DFT results

Within r²SCAN, RbK3BH4 [#115] (no spin) is found to have a heat of formation of -0.3 eV/atom. Within r²SCAN+rVV10, FePdAs4 [#43] is found to have a heat of formation of -0.2 eV/atom. Sr2Rh3Pd [#166] was studied in GGA-PBEsol, where its heat of formation equals -0.3 eV/atom. NaPdPCl6 [#1] was studied in r²SCAN+rVV10, where its heat of formation equals -1.1 eV/atom. CaHg2B6O12 [C2] was studied in HSE, where its heat of formation equals -2.2 eV/atom. Within GGA-PBEsol, MgRh2Al [#225] is found to have a heat of formation of -0.8 eV/atom. MgPtGe [Pnma] was studied in r²SCAN, where its heat of formation equals -0.6 eV/atom. NiGeS [#9] was studied in r²SCAN, where its heat of formation equals -0.3 eV/atom. NbTeI [R3m] was studied in r²SCAN+rVV10, where its heat of formation equals -0.6 eV/atom. Within r²SCAN+D3, SrCd2BrCl5 [#156] is found to have a heat of formation of -1.8 eV/atom. Hg3Ta2(SO4)F10 [Fdd2] was studied in r²SCAN+rVV10, where its heat of formation equals -2.5 eV/atom. SrAg5In [I-4m2] was studied in r²SCAN, where its heat of formation equals -0.2 eV/atom. Within r²SCAN, CaMgPd [#62] is found to have a heat of formation of -0.6 eV/atom. Lu2MgSe4 [#166] was studied in HSE06+D3, where its heat of formation equals -1.9 eV/atom. LiPt2Ga [#139] was studied in r²SCAN, where its heat of formation equals -0.8 eV/atom. La2Rh3Cd [#164] was studied in GGA-PBE, where its heat of formation equals -0.5 eV/atom. Within r²SCAN, Lu2ReO4F5 [#15] is found to have a heat of formation of -3.3 eV/atom. Al7Si [Fm-3m] was studied in r²SCAN, where its heat of formation equals 0.1 eV/atom. Within r²SCAN, LaRu2P2 [I4/mmm] is found to have a heat of formation of -1.1 eV/atom. Within r²SCAN+rVV10, LiYSe2 [#160] is found to have a heat of formation of -1.9 eV/atom. Within r²SCAN, LiYPb [#186] (no spin) is found to have a heat of formation of -0.7 eV/atom. HgSbF4 [#1] was studied in r²SCAN, where its heat of formation equals -2.1 eV/atom. Within r²SCAN+rVV10, MoO3·H2O [#4] is found to have a heat of formation of -1.7 eV/atom. Measurements on H2MoO4 (P-1) find a formation enthalpy of -1.5487 eV/atom (white form). Within r²SCAN+rVV10, Cs3SbTe3 [#160] is found to have a heat of formation of -1.0 eV/atom.